compound & symmetry & case & functional & remark & result \\
\hline
elementary step Ru(CH₃C(CH)C(CH₂)CH₃)(ads) → Ru(ads) + CH₃C(CH)C(CH₂)CH₃(ads) on the Ru(101̄5) surface & - & - & RPBE//rev-vdW-DF2 & no saddle was found on the path & energy of the proposed path's top above the adsorbed reactant 0.70 eV \\
Ni2SbTe2 & P63/mmc & r2SCAN structure & DFT (r2SCAN) & without dispersion, so weakly bound layers or chains may lie too far apart & mean Fermi velocity 5.01 ×10⁵ m/s \\
an isolated pair of neutral Br and Cs atoms & - & lowest electronic state found, spin-unrestricted & scalar-relativistic PBE0 & unlike r2SCAN's & net number of unpaired spins (1.4 Å apart) 0.00 \\
NbSi₂ & P6₂22 & oxygen atoms inserted at random interstitial positions, defect-to-lattice-site ratio 3.2:100, frozen ions, orientationally averaged & LDA + Kubo-Greenwood on PBEsol geometries & not checked against measurements & residual resistivity 114 μΩ cm; residual resistivity per defect concentration 36 μΩ cm per % of sites \\
cleavage of the Si–O bond by aqueous H₂F₃⁻ in the Si(OH)₃-OSiH₃ cluster model of SiO₂ & - & explicit solvation by 3 further H2O, 1 mol dm⁻³ etchant, by an associative mechanism & PBE0-D3(BJ)/SMD//B3LYP-D4 & this method missed its lab check & Gibbs energy of the reactant complex relative to the separated reactants (25 °C) 5.9 kJ/mol; Gibbs energy of the first transition state relative to the separated reactants (Si-F forms and H transfer, 25 °C) 54.1 kJ/mol; Gibbs energy of the first intermediate relative to the separated reactants (adduct, 25 °C) 27.3 kJ/mol; Gibbs energy of the second transition state relative to the separated reactants (H transfer, 25 °C) 32.5 kJ/mol; Gibbs energy of the second intermediate relative to the separated reactants (adduct, 25 °C) 30.4 kJ/mol; Gibbs energy of the third transition state relative to the separated reactants (H transfer, 25 °C) 41.6 kJ/mol \\
reaction Rh(CH2CHCHCH2)(Cp)* → Rh(cyclo[CCHCHCHCH])(CH2CHCHCH2)* + H* on Rh(211) & - & - & harmonic transition-state theory on optB88-vdW//rev-vdW-DF2 & the same calculation in rev-vdW-DF2 missed its lab check on barriers & log10 of the forward rate constant in s⁻¹ (200 °C) 7.4; log10 of the forward rate constant in s⁻¹ (300 °C) 8.3; log10 of the forward rate constant in s⁻¹ (400 °C) 9.0; log10 of the backward rate constant in s⁻¹ (300 °C, per site at unit coverages) 0.1; log10 of the reaction probability per collision from the gas (300 °C) 0.0 \\
reaction H₂O + Ge(GeH₃)(OGeH₃)₃ → GeH₄ + Ge(OH)(OGeH₃)₃ in aqueous solution & - & pure water as a continuum only, non-dissociated solutes at 1 mol/L & ωB97M-V/C-PCM//B3LYP-D4 & checked against only a few measurements & Gibbs energy of reaction at 25 °C -12.9 kJ/mol \\
a free-standing (011) film of 8 cation layers cut from polar orthorhombic (Pca21) ZrO2 & - & polar axis c, 1×2 cell, with 3 × (OH⁻ added on the positive face and H⁺ added on the negative face) per 76 Å² cell & r2SCAN+rVV10 & not checked against measurements; includes the effect of the field from its faces' net charge; it may have no barrier to the lower form; only metastable & excess stress per face along the cell's 5.27 Å edge (positive if tensile) -0.73 N/m; excess stress per face perpendicular to the cell's 5.27 Å edge (positive if tensile) 4.04 N/m; magnitude of the shear excess stress per face along the cell's 5.27 Å edge 0.16 N/m \\
Si(100)-(2×1), with one H on each dimer atom & - & reaction Si-H* + HfI4 → Si-HfI3* + HI, 1.18 nm² cell, gas at 10 Pa & transition-state theory on ωB97M-V//r2SCAN+rVV10 & r2SCAN+rVV10 missed its lab check on sticking probabilities; with estimated vibrations & log10 of the rate constant of the reaction from the adsorbed state in s⁻¹ (250 °C) -4.1 \\
cleavage of the Sn–O bond by aqueous OH⁻ in the Sn(OH)₃-OSn(OH)₃ cluster model of SnO₂ & - & hydrolysis reaction, 4 additional explicit waters, etchant concentration 1 mol/L & ωB97M-V/SMD//B3LYP-D4 & this method missed its lab check; the metal has fewer neighbors than in many solids, so may react far more easily than its film; the metal may hold too few waters; ωB97M-V's barriers on metals are below measured ones; forms with a further bridge, which can be much lower, were left out & Gibbs energy barrier at 25 °C (largest rise from the reactants or any minimum reached first) 44.0 kJ/mol; log10 of the Eyring rate per bond in s⁻¹ (25 °C, 1 mol/L of etchant) 5.1 \\
free-standing (001) slab of monoclinic (P21/c) Hf₀.₅Zr₀.₅O₂ with 8 cation layers & - & 2 H₂O adsorbed on each side of the slab per 27 Å² cell, alternating Hf and Zr cation planes & HSE06 on r2SCAN+rVV10 geometries & not checked against measurements & energy relative to the bulk monoclinic (P21/c) phase and free H2O at 0 K 5.0 meV per cation; energy of the crystal that it was cut from relative to the bulk monoclinic (P21/c) phase 0.1 meV per cation \\
Mo(CH₂CHCH₂)(CO)(a) → Mo(CH₂CHCH₂)(a) + CO(a) on the molybdenum (321) surface & - & - & r2SCAN+rVV10//rev-vdW-DF2 & the same calculation in rev-vdW-DF2 missed its lab check; the saddle has no imaginary mode on a rigid slab & activation barrier from the adsorbed reactant 0.90 eV \\
Ti(cyclo[CCHCHCHCHCH])(C6H6) adsorbed on N/Ti-terminated TiN(100) & - & - & optB88-vdW//rev-vdW-DF2 & the same calculation in rev-vdW-DF2 missed its lab check & formation energy (against Ti(s), CH4(g) and H2(g)) 11.09 eV \\
wurtzite GaN & - & Pt_Ga, charge 0, spin 3/2, about C3v symmetry, nucleus: Ga with 4 N at 1.93 to 1.95 Å, 3.2 Å from the atom with the most spin, mean of 3 alike & r2SCAN on HSE06 geometries & - & net spin on the atom (in its Voronoi cell) 0.007 electrons \\
wurtzite AlN & - & Ni_Al, net magnetization 2 μB (q = +1), 3 μB (q = 0) & DD-r2SCAN & such values missed their lab check & relaxation energy (charge +1, from the geometry of charge 0) 0.53 eV; Huang Rhys factor (charge +1, from the geometry of charge 0) 8.1; effective phonon energy (charge +1, along the +1/0 configuration coordinate) 52 meV; relaxation energy (charge 0, from the geometry of charge +1) 0.60 eV; Huang Rhys factor (charge 0, from the geometry of charge +1) 8.7; effective phonon energy (charge 0, along the +1/0 configuration coordinate) 58 meV \\
a-InGaZnO₄ obtained at a quenching rate of 270 K ps⁻¹ & - & O atom (bonded to 1 In and 2 Ga at 1.80 to 2.38 Å), non-defective cell, melt-quench realization 1 & LAK on r2SCAN geometries & such values missed their lab check; a learned potential made the glass & quadrupole coupling C_Q of ¹⁷O 4.42 MHz \\
sinoite (Si₂N₂O) & - & V_N-C_N complex, charge +3, spin 1/2, about C1 symmetry, nucleus: Si with 1 O at 1.62 Å, 2 N at 1.70 to 1.73 Å and 1 C at 1.85 Å, 1.85 Å from the atom with the most spin & r2SCAN on HSE06 geometries & the isotropic part lacks core polarization & isotropic ²⁹Si hyperfine coupling a 29.3 MHz; axial ²⁹Si hyperfine coupling b (A∥ = a + 2b) -0.43 MHz \\
SiO₂/Si(001) stack (structure 2) & - & Si atom (bonded to 1 O at 1.66 Å, 1 N at 1.70 Å and 2 Si at 2.35 to 2.37 Å; bonded to the added N; 2.7 Å into the Si from the interface) at a regular Si-Si bond with added NH (charge 0; 1.4 Å into the Si from the interface) in a stack & r2SCAN ΔSCF on HSE06 geometries & atoms' shifts narrowly missed their lab check; one small model of the interface; the frozen core made Si's shifts 12% too large in test molecules & core-level Si 2p binding-energy shift (relative to the mean line inside the Si without the defect) 1.39 eV \\
amorphous In-Ga oxide (In:Ga = 3:1) & - & O atom (bonded to 3 In; 3.99 Å from the defect) at an O vacancy (charge +2; the missing O was bonded to 4 In; nearest metals In at 2.0 Å, In at 2.2 Å, In at 2.3 Å, In at 3.0 Å and Ga at 3.2 Å) & DFT (r2SCAN) & not checked against measurements; a learned potential made the glass; without the cell's charged background, about 0.2 eV higher per unit of positive charge; with the core hole its sign may differ & initial-state O 1s binding-energy shift (relative to its element's mean in the defect-free film) -0.09 eV; initial-state O 1s binding-energy shift (relative to the same atom without the defect) 0.01 eV \\
amorphous 2:2:1 indium-gallium-zinc oxide & - & O atom (bonded to 1 In and 2 Ga at 1.86 to 2.16 Å), non-defective cell, melt-quench realization 4 & LAK on r2SCAN geometries & such values missed their lab check; a learned potential made the glass & quadrupole coupling C_Q of ¹⁷O 4.61 MHz \\
gaseous CrI & - & name: chromium monoiodide & CCSD(T)//ωB97X-D3(BJ) & not checked against measurements; a ground state's spin is unsure; probably a little low, as the bonds to iodine come out too short & anion vertical detachment energy 1.48 eV \\
bare W(110) vs. a-HfO₂ (6.7 OH/nm²) & - & initial uptake of MoO2Cl2 after the inhibitor (dimethylamino)trimethylsilane (100 Pa; a full layer wherever it stays), p_precursor = 10 Pa & transition-state theory on r2SCAN+rVV10 (no better than guessing on published processes) & this method missed its lab check on sticking probabilities; first steps on ideal surfaces, not a film's selectivity; one patch of a glass that a learned potential made; this approach missed its lab check on selectivity; uptake on W(110) may be too high & log10 of the uptake rate on W(110) over that on HfO2 (250 °C) 2.0 \\
the aqueous equilibrium [MoO2(OH)2(H2O)] + C3H6O3 ⇌ [MoO2(C3H5O3)(OH)(H2O)] + H2O & - & ligand, in any protonation state: L-lactate & DLPNO-CCSD(T)/CBS//B3LYP-D4 plus ωB97M-V/SMD solvation with no outer waters & not checked against measurements, and ωB97M-V/SMD's mean absolute error on binding constants is 8.1 log units & log10 of the equilibrium constant at 25 °C 2.5 \\
amorphous SiO2 with 4.1 OH per nm² & - & bis(cyclopentadienyl)dimethylhafnium adsorbed on a full inhibitor layer of acetic acid (bound by AcOH + OH* → C2H3O2* + H2O; 3.4 per nm²), less one molecule per cell,, 1.45 nm² cell & transition-state theory on rev-vdW-DF2//r2SCAN+rVV10 & not checked against measurements; one patch of a glass that a learned potential made; the slab has a lower form; with estimated vibrations & Arrhenius activation energy of molecular desorption (250 °C) 0.58 eV; log10 of the rate constant of molecular desorption in s⁻¹ (150 °C) 10.9; log10 of the rate constant of molecular desorption in s⁻¹ (250 °C) 12.2; log10 of the rate constant of molecular desorption in s⁻¹ (350 °C) 13.1 \\